{"formula": "a-HfO2 (6.7 F/nm²)", "case": "B atom (bonded to 3 Cl, and to O of the surface) of intact adsorbed BCl3, at a coverage of 0.84/nm²", "xc": "PBEsol ΔSCF on r2SCAN+rVV10 geometries", "remark": "its lab check passed, but had no case like this; one small patch, and a learned potential made the glass; the surface is metastable, as it has a lower form", "B 1s BE (vs. E_vac of the adsorbate-free surface, one-point calibration to experiment) [eV]": 198.55}